compound  space group  case  method  remark  highest-frequency Γ mode without LO–TO splitting [cm-1]
orthorhombic CuSb₂  Pnnm, no. 58  -  GGA-PBEsol  without LO-TO splitting  201
A15 V₃Si  Pm3̄n, no. 223  -  MACE-MPA-0 (machine-learned potential)  without LO-TO splitting  306
VWRhPt  Pmmm  +4.5% shear strain between [100] and [001]  GGA-PBEsol  without LO-TO splitting  259
monoclinic LiHgBr₃  C2/m, no. 12  +1% isotropic strain within the (001) plane  CHGNet 0.3.0+D3(BJ) (machine-learned potential)  without LO-TO splitting  217
tetragonal PtCuGa₂  I4̄m2, no. 119  -  PET-OMat-S (machine-learned potential)  without LO-TO splitting  193
HgSnSe  P3m1  -  GGA-PBEsol  without LO-TO splitting  134
TiAgSn  F-43m  -  PET-OMat-S (machine-learned potential)  not the ground state; without LO-TO splitting  192
tetragonal IrIn₆  P4/mmm, no. 123  -1% isotropic strain within the (001) plane  r²SCAN  without LO-TO splitting  161
rhombohedral ZnCrO₃  R3̄, no. 148  -  GGA-PBEsol  without LO-TO splitting  641
Ti3Pt  Pm-3n  +1% biaxial strain in the (111) plane  MEAM (force field)  without LO-TO splitting  368
L10 VIr  P4/mmm, no. 123  sheared by +3.6% between the [110] and [001] axes  PBEsol+D3(BJ)-ATM  without LO-TO splitting  268
cubic Sr₂TiAlO₆  Fm3̄m, no. 225  -  GGA-PBEsol  without LO-TO splitting  774
monoclinic CaSbN  P2₁/m, no. 11  -  GGA-PBEsol  without LO-TO splitting  619
hexagonal Mg₃CuGa₃Ge₂  P6̄2m, no. 189  -  GGA-PBEsol  without LO-TO splitting  237
tetragonal Ti₈Mo₂NiPt  I4/mmm, no. 139  +1.5% isotropic strain within the (100) plane  EAM (force field)  without LO-TO splitting  290
tetragonal Mg₄GaSn  P4/mmm, no. 123  -  HSE  without LO-TO splitting  239
rhombohedral K₂AuH  R3̄m, no. 166  -  GGA-PBEsol  doubtful: two programs disagree under PBEsol; without LO-TO splitting  559
tetragonal Bi₃S₃O₂  I4/mmm, no. 139  -  r2SCAN+D3(BJ)  without LO-TO splitting  531
Ta3CrMo2  P4/mmm  on the lattice of Ta3WMo2  PET-OMat-S (machine-learned potential)  without LO-TO splitting  235
cubic MgTlBi  F4̄3m, no. 216  -  PET-OMat-S (machine-learned potential)  without LO-TO splitting  173
Ti2NbZn  I4/mmm  -  vdW-DF2  without LO-TO splitting  251
monoclinic ordered InAs₀.₂₅P₀.₇₅  Cm, no. 8  fixed In₄SbP₃ cell  GFN1-xTB (tight binding)  without LO-TO splitting  310
monoclinic Sc₄N₂O₃  C2/m, no. 12  -  r²SCAN  without LO-TO splitting  774
tetragonal Cs₂ZrBr₅I  I4mm, no. 107  -1.6% isotropic strain within the (100) plane  GGA-PBEsol  without LO-TO splitting  227